Computed values

NbSi2 [P6222], additional atom of sodium, having taken the site of one Si, which it pushed off by r2SCAN => atomic magnetic moment of sodium 0 μB, relaxation volume 23.9 Å³, minimum Na-Si distance 2.33 Å, minimum Na-Nb distance 2.53 Å